When Cs2PbClF3 in I4mm is calculated with r2SCAN, of the electrons alone, at long wavelengths, the birefringence is 0.001 and the refractive index is 1.623.
We ran r2SCAN, of the electrons alone, at long wavelengths on HgUO4 in R-3m and found that its birefringence is 0.079 and its refractive index is 2.743.
When HgTiO3 in C2/m is calculated with r2SCAN, of the electrons alone, the birefringence is 0.466 and the refractive index is 2.394.
We ran r2SCAN, of the electrons alone, at long wavelengths on ZrPtSn in F-43m and found that its birefringence is 0.000 and its refractive index is 3.935.